DFT results

r2SCAN predicts that In/Ta co-substituted Hf₀.₅Zr₀.₅O₂ (monoclinic, P21/c) with cation fractions of 12.5% and 12.5%, respectively (no applied stress, one SQS realization with cell contents Hf₁₂Zr₁₂In₄Ta₄O₆₄) (remark: not checked against measurements) has a mean optical permittivity of 4.76. ωB97M-V//r²SCAN+rVV10 predicts that acetic acid adsorbed on α-cristobalite SiO2(101) with 4.9 Si-CH3 per nm² (molecular adsorption, coverage 0.61 nm⁻²) (remark: not checked against measurements) has an adsorption energy (negative if bound) of -0.50 eV. r2SCAN predicts that Mg on the Ga site in β-gallium oxide (Ga_oct site, defect charge -1) has a distance from Mg to O (the 5th to 6th nearest O) of 2.14 Å and a stretching force constant between Mg and O (the 5th to 6th nearest O) of 1.1 eV/Å². PBE0-D3(BJ)//ωB97X-D3(BJ) predicts that the gas-phase ion-pair formation e⁻ + Mg(NMe2)(OH) → Mg(OH)⁺ + NMe2⁻ + e⁻ (remark: not checked against measurements) has a thermochemical threshold energy at 0 K of 9.78 eV. rev-vdW-DF2 on r²SCAN+rVV10 geometries predicts that one H2 molecule in porous organosilicate glass (SiCOH) with two methyl groups to three Si (modelled as Si27C18O45H54) (at one cell's lowest site, centred 3.04 Å from the nearest atom of the undisturbed glass, closest contact H to O 2.78 Å) (remark: not checked against measurements; the glass is a bond-switching model) has a solution energy (from the free gas, negative if bound) of -0.11 eV. HSE06 on r²SCAN geometries predicts that an ordered alloy with yttrium at a site fraction x = 1/8 on the aluminum sublattice of aluminum nitride [P6₃mc] (B4 parent lattice, cell formula Al₇YN₈, cell symmetry P3m1, total charge 0, shear plane (101̄0), shear direction [1̄21̄0], all other stresses zero) (remark: not checked against measurements; earlier instabilities weren't tested) has an ideal shear strength (estimated at r2SCAN's peak strain) of 13.2 GPa. HISS + transition-state theory with r²SCAN prefactors predicts that interstitial H in amorphous InGaZnO4 of low density (5.53 g/cm³) (168-atom sample no. 2) (remark: a learned potential made the glass; the activation energy is too high, to judge by measurements) has a log10 of the defect's diffusivity in cm²/s (charge +1, at 100 °C) of -19.4, a log10 of the defect's diffusivity in cm²/s (charge +1, at 200 °C) of -15.6, a log10 of the defect's diffusivity in cm²/s (charge +1, at 300 °C) of -13.0 and a log10 of the defect's diffusivity in cm²/s (charge +1, at 400 °C) of -11.2. r²SCAN ΔSCF on r²SCAN+rVV10 geometries predicts that a C atom (bonded to O, and to Si of the surface) of intact adsorbed CO on adsorbate-free Si(100) with buckled Si-Si dimers in a p(2×2) arrangement (surface coverage 0.85 nm⁻²) (remark: less sure, as electrons probably drifted into a level that the hole pulls down) has a core-level C 1s binding energy (from the vacuum level of the adsorbate-free surface, calibrated to one measured line) of 291.80 eV. CCSD(T)//ωB97X-D3(BJ) predicts that the gas-phase dissociative ionization e⁻ + Rh(CNMe) → Rh⁺ + CNMe + 2 e⁻ (CNMe: methyl isocyanide) (remark: not checked against measurements; a large triples correction; an atom's spin-orbit lowering may be too small) has a thermochemical threshold energy at 0 K of 9.58 eV. rev-vdW-DF2 predicts that interstitial S inside the layer in free-standing monolayer 1T-ZrS2 (remark: the same atoms are lower as another defect; depends on the cell's size; not checked against measurements) has a formation energy when neutral (from α-S) of 2.95 eV, a formation energy when neutral (Zr-rich) of 5.30 eV and a formation energy when neutral (S-rich) of 2.95 eV. r2SCAN gives InGaZnO₄ in the R3m structure with 11.1% Ta occupancy of the In positions (dopant density 1.4×10²¹ cm⁻³) (crystal with separate Ga and Zn layers, neutral dopants in a periodic supercell, undoped r2SCAN lattice parameters, without SOC) (remark: not checked against measurements; its carriers are neither clearly free nor bound) a shift of the valence band edge on doping (aligned at the host's cores) of 0.025 eV, a spectral weight kept by the valence band edge of 98 %, a share of the valence band edge on Ta of 0.1 %, a shift of the conduction band edge on doping (aligned at the host's cores) of -0.020 eV, a spectral weight kept by the conduction band edge of 98 % and a share of the conduction band edge on Ta of 1.7 %. r²SCAN+rVV10 predicts that tetrakis(tert-butoxo)hafnium adsorbed on a full inhibitor layer of 3-hexyne (bound by hexyne → C6H9* + ½ H2; 3.4 per nm²) on bare W(110) (1.48 nm² cell) (remark: not checked against measurements) has a molecular adsorption energy (negative if bound) of -0.86 eV. rev-vdW-DF2 predicts that atomic H on Cp-precovered Mo(110) (1.7 Cp/nm²) (supercell area of 1.75 nm²) (remark: this method missed its lab check on clean surfaces; the clean surface's cell may differ in width) has a change in adsorption energy from the clean surface (positive if weaker) of 0.02 eV. scalar-relativistic Hartree-Fock predicts that the isolated neutral S–Re diatomic system (b = 0 trajectory on the lowest electronic state found, as a function of relative translational energy) (remark: not checked against measurements; lacks spin-orbit coupling, which matters here) has a distance of closest approach (at 1 eV) of 1.809 Å, a distance of closest approach (at 3 eV) of 1.720 Å, a distance of closest approach (at 10 eV) of 1.553 Å, a distance of closest approach (at 30 eV) of 1.332 Å and a distance of closest approach (at 100 eV) of 1.061 Å. r²SCAN+rVV10 predicts that Hf₀.₅Zr₀.₅O₂:Sr (3.12 cat%) in the monoclinic P21/c phase with compensating V_O on 1.56% of sites (lattice-matched to the polar phase's (001) plane under -3% biaxial strain, own minimum-energy orientation, cation disorder from a single Zr₁₆Hf₁₅SrO₆₃ SQS) has a density of 8.112 g/cm³ and an effective polar phonon frequency of 364 cm-1. transition-state theory with Eckart tunneling on ωB97M-V//ωB97X-D3(BJ) gives the gas-phase oxidative addition Ir(hfac)(CO) + NH3 → IrH(hfac)(NH2)(CO) (hfac: hexafluoroacetylacetonate) (remark: this method missed its lab check on rates; in ωB97M-V at 300 °C it's limited by collisions, so only an upper bound; overstated, as the saddle lies below the reactants; may be far slower at low pressure; the pair may be trapped as a complex) a log10 of the rate constant in cm³ molecule⁻¹ s⁻¹ (100 °C, high-pressure limit) of -9.3, a log10 of the rate constant in cm³ molecule⁻¹ s⁻¹ (200 °C, high-pressure limit) of -9.2, a log10 of the rate constant in cm³ molecule⁻¹ s⁻¹ (300 °C, high-pressure limit) of -9.2 and a log10 of the rate constant in cm³ molecule⁻¹ s⁻¹ (400 °C, high-pressure limit) of -9.3. transition-state theory on HSE06-D3(BJ)//r²SCAN+rVV10 predicts that the reaction [C2F3O2]* + MoCl5 → Cl* + [C2F3O2]MoCl4 at a full inhibitor layer of CF3COOH (bound by CF3COOH + NH2* → C2O2F3* + NH3; 3.4 per nm²) on amorphous Si₃N₄ with 4.3×10¹⁴ cm⁻² NH₂ and 4.3×10¹⁴ cm⁻² NH (lateral cell area 1.16 nm², under 10 Pa of gas) (remark: not checked against measurements; its edge-sharing tetrahedra may be unusually reactive; one patch of a glass that a learned potential made; the slab has a lower form; with estimated vibrations) has a log10 of the net rate per site in s⁻¹, ignoring competing reactions (250 °C) of -18.0, a log10 of the net rate per site in s⁻¹, ignoring competing reactions (400 °C) of -14.5 and a log10 of the net rate per site in s⁻¹, ignoring competing reactions (550 °C) of -12.2. rev-vdW-DF2//r²SCAN+rVV10 predicts that the reaction Hacac → acac* + H* (by O-H scission; Hacac = acetylacetone (enol)) on hydroxylated monoclinic ZrO2(-111), with 4.5 bridging OH per nm² (1.33 nm² cell) (remark: not checked against measurements) has a reaction energy (from the separated reactants to the adsorbed products) of -1.38 eV. scalar-relativistic MP2 gives the isolated neutral Ne–Hg diatomic system (most stable electronic state found, E = 0 for the dissociated atoms) (remark: not checked against measurements) an interaction energy (2 Å apart) of 1.973 eV, an interaction energy (2.2 Å apart) of 0.976 eV, an interaction energy (2.4 Å apart) of 0.481 eV, an interaction energy (2.6 Å apart) of 0.231 eV, an interaction energy (2.8 Å apart) of 0.105 eV and an interaction energy (3 Å apart) of 0.042 eV. r²SCAN+rVV10 predicts that one CO2 molecule in BPSG with an atomic ratio B:P:Si = 3:2:14 (modeled as Si₂₈B₆P₄O₇₅) (guest stationary in the most stable position of one cell, its centre 2.71 Å from the nearest atom of the empty glass, nearest guest–host pair C–O at 2.77 Å) (remark: the glass is a bond-switching model) has a harmonic wavenumber of the guest with the glass held still (highest mode) of 2410 cm-1, a harmonic wavenumber of the guest with the glass held still (2nd highest mode) of 1360 cm-1, a harmonic wavenumber of the guest with the glass held still (3rd highest mode) of 640 cm-1, a harmonic wavenumber of the guest with the glass held still (4th highest mode) of 620 cm-1, a harmonic wavenumber of the guest with the glass held still (5th highest mode) of 170 cm-1 and a harmonic wavenumber of the guest with the glass held still (6th highest mode) of 120 cm-1. HSE06 predicts that Ta on the In site in indium phosphide (chemical potentials referenced to the elemental phases) (remark: a hybrid suits this metal reservoir poorly; not checked against measurements) has a formation energy with Fermi level in mid gap of 1.22 eV, a most stable charge with Fermi level in mid gap of 1 e, a formation energy with Fermi level at valence band top (charge +2) of 0.02 eV, a formation energy with Fermi level at valence band top (charge +1) of 0.52 eV and a formation energy with Fermi level at valence band top (charge 0) of 1.43 eV. ωB97X-D3(BJ) predicts that gaseous HfF4(py)⁻ (doublet, anion of: tetrafluoro(pyridine)hafnium) has a largest F-Hf-N angle of 121 degrees. B2GP-PLYP-D3(BJ)//ωB97X-D3(BJ) gives gas-phase dissociative attachment (e + Hf(NH₂)₃ → NH₂⁻ + Hf(NH₂)₂) (remark: not checked against measurements; the spin-orbit correction may lower a closed shell slightly too much) a thermochemical threshold energy at 0 K of 3.66 eV. scalar-relativistic ωB97M-V predicts that the isolated neutral Zr–Ag diatomic system (most stable electronic state found, E = 0 for the dissociated atoms) (remark: not checked against measurements) has an interaction energy (1.3 Å apart) of 53.12 eV, an interaction energy (1.4 Å apart) of 34.61 eV, an interaction energy (1.5 Å apart) of 22.61 eV, an interaction energy (1.6 Å apart) of 14.78 eV, an interaction energy (1.8 Å apart) of 6.127 eV and an interaction energy (2 Å apart) of 2.079 eV. r²SCAN+rVV10 predicts that antipolar ZrO₂ (orthorhombic, Pbca, No. 61) with cation-site occupancies of 6.25% Y and 6.25% Gd and a compensating O-site vacancy fraction of 3.12% (no applied stress, one SQS realization with cell contents Zr₂₈Y₂Gd₂O₆₂) (remark: not checked against measurements) has a shortest edge of the pseudocubic cell of 5.100 Å, a middle edge of the pseudocubic cell of 5.147 Å and a longest edge of the pseudocubic cell of 5.245 Å. r²SCAN+rVV10 predicts that one triplet O2 molecule in Si₄₀C₄₄H₆₀ model of a-SiC:H at 42 at% H (lowest-energy interstitial site of one cell, centre 2.07 Å from the nearest pristine host atom, shortest contact with the host O···H 1.97 Å) (remark: not checked against measurements; the glass is a bond-switching model; the search can miss sites where the gas takes an electron or reacts) has a solution energy (from the free gas, negative if bound) of 0.10 eV and a zero-point correction to the solution energy of 0.04 eV. PBE0-D3(BJ)//ωB97X-D3(BJ) gives gaseous ReOCl3 (name: trichlorooxorhenium) (remark: the singlet is spin-contaminated, so the true gap is probably about twice this) an electronic energy of the singlet relative to the triplet of 0.25 eV. LC-ωPBE-D3(BJ)/SMD//B3LYP-D4 gives the reaction in water in which peracetic acid oxidizes the Si–Si bond of SiH₂F–SiH₃ (a molecular model of silicon) (3 additional explicit water molecules, 1 M etchant, stepwise oxidation) (remark: this method missed its lab check) a Gibbs energy of the reactant complex relative to the separated reactants (25 °C) of 23.6 kJ/mol, a Gibbs energy of the first transition state relative to the separated reactants (Si-O forms and 2 H transfers, 25 °C) of 35.6 kJ/mol, a Gibbs energy of the intermediate relative to the separated reactants (adduct, 25 °C) of 33.8 kJ/mol, a Gibbs energy of the second transition state relative to the separated reactants (Si-O forms, Si-Si breaks, O-O breaks and 2 H transfers, 25 °C) of 93.9 kJ/mol and a Gibbs energy of the product complex relative to the separated reactants (25 °C) of -507.9 kJ/mol. r²SCAN-D4//ωB97X-D3(BJ) gives gaseous WOBr2 (name: dibromooxotungsten) (remark: not checked against measurements; a ground state's spin is unsure) a vertical ionization energy of 8.52 eV, an adiabatic ionization energy of 8.32 eV, a vertical electron affinity of 1.80 eV and an adiabatic electron affinity of 1.85 eV. transition-state theory on r²SCAN+rVV10 predicts that the reaction O-H* + Hf(OiPr)4 → O-Hf(OiPr)3* + iPrOH (Hf(OiPr)4 = tetraisopropoxohafnium) on amorphous TiO₂ with 4.1×10¹⁴ OH/cm² (lateral cell area 1.46 nm², under 10 Pa of gas) (remark: this method missed its lab check on sticking probabilities; no saddle was found; one patch of a glass that a learned potential made; the path is probably at a poor site) has a log10 of the reaction probability per collision (250 °C) of 0.0. a collision-limit estimate on ωB97M(2)//PBE0-D3(BJ) predicts that the gas-phase reaction BMe(NMe2)2 → BMe(NMe2) + NMe2 (remark: not checked against measurements) has a log10 of an upper bound on the high-pressure rate constant in s⁻¹ (200 °C) of -30.5, a log10 of an upper bound on the high-pressure rate constant in s⁻¹ (300 °C) of -21.7 and a log10 of an upper bound on the high-pressure rate constant in s⁻¹ (400 °C) of -15.5. r²SCAN+rVV10 with HSE06 band edges gives Li on W's site in 2H-WSe2 [P63/mmc] (remark: a lower state may be missing) a transition level above valence band (0/-1) of 0.51 eV, a transition level below conduction band (0/-1) of 0.99 eV, a transition level above valence band (-1/-2) of 0.97 eV and a transition level below conduction band (-1/-2) of 0.53 eV.